Calculated properties

formula	case	theory	remark	result
bare Ta(110)	ordered monolayer of the thiol C11H24S (R-SH → RS* + ½ H2, R = undecyl)	BEEF-vdW on rev-vdW-DF2 geometries	this kind of calculation missed its lab check	packing density with the lowest energy per molecule among 3.72, 4.35 and 5.21 4.35 molecules/nm²
pristine Rh(111)	surface Rh atom (bonded to 9 Rh, and to Cl of the adsorbate; 0.1 Å above the adsorbate-free surface's top heavy atom; one of 2 alike) beside intact adsorbed SiMe2Cl2, coverage 1.01 per nm²	PBEsol ΔSCF on r²SCAN+rVV10 geometries	its lab check passed, but had no case like this; at best metastable, as a reacted form is lower	EB(Rh 3d5/2) (EF = 0, calibrated to one experimental line) 306.84 eV; Rh 3d5/2 chemical shift referenced to the substrate's own Rh 3d5/2 line -0.38 eV